{"formula": "InNiMg2", "sg": "P6_3/mmc, #194", "xc": "DFT-r2SCAN", "nearest neighbours (Ni–In) [Å]": 2.59, "nearest neighbours (Mg–Ni) [Å]": 2.75}
{"formula": "wadeite-type HfRb2Si3O9", "xc": "DFT-r2SCAN", "nearest neighbours (Si–O) [Å]": 1.60, "nearest neighbours (Hf–O) [Å]": 2.07, "nearest neighbours (Rb–O) [Å]": 2.96}
{"formula": "Li2H2Te", "sg": "Immm", "xc": "DFT-r2SCAN", "nearest neighbours (H–H) [Å]": 0.75, "nearest neighbours (Li–H) [Å]": 2.69, "nearest neighbours (Li–Te) [Å]": 2.91}
{"formula": "CuNiBaSi", "sg": "P-3m1, #164", "xc": "DFT-r2SCAN", "nearest neighbours (Cu–Si) [Å]": 2.39, "nearest neighbours (Ni–Si) [Å]": 2.39, "nearest neighbours (Ba–Ni) [Å]": 3.08}
{"formula": "RhNiLaP2", "sg": "P4/nmm, #129", "xc": "DFT-r2SCAN", "nearest neighbours (Ni–P) [Å]": 2.30, "nearest neighbours (Rh–P) [Å]": 2.46, "nearest neighbours (La–P) [Å]": 3.05}
{"formula": "Au3RuNb12", "sg": "Pmmm, #47", "xc": "DFT-r2SCAN", "nearest neighbours (Nb–Nb) [Å]": 2.52, "nearest neighbours (Nb–Ru) [Å]": 2.85, "nearest neighbours (Nb–Au) [Å]": 2.91}
{"formula": "TaVMoO6", "sg": "P-31c", "xc": "r2SCAN+U", "nearest neighbours (Ta–O) [Å]": 1.99, "nearest neighbours (V–O) [Å]": 2.01, "nearest neighbours (Mo–O) [Å]": 2.06}
{"formula": "Au2Ca5Ge2", "sg": "Cmce, #64", "xc": "DFT-r2SCAN", "nearest neighbours (Ge–Ge) [Å]": 2.59, "nearest neighbours (Ca–Au) [Å]": 3.05, "nearest neighbours (Ca–Ge) [Å]": 3.10}